Simulation summary

| Compound | Symmetry | Method | Remark | Result |
|---|---|---|---|---|
| BaH4O2BrCl | Cm | MACE-MPA-0 (machine-learned potential) | - | shear modulus (Hill average) 4.91 GPa; Young's modulus (Hill average) 13.44 GPa; Poisson's ratio (Hill average) 0.368; longitudinal speed of sound in a polycrystal 3.174 km/s; transverse speed of sound in a polycrystal 1.451 km/s; elastic Debye temperature 171.6 K |
| TiMoN | Pmn2_1, #31 | PBEsol | without LO-TO splitting | highest zone-center phonon 614 cm⁻¹ |